Simulation summary

Task: estimate the a calculation of the electrons' pair interaction (RPA screening on LDA's bands) result for cubic LiRuGa₂ in #225.
Answer: electron-electron repulsion parameter μ 0.25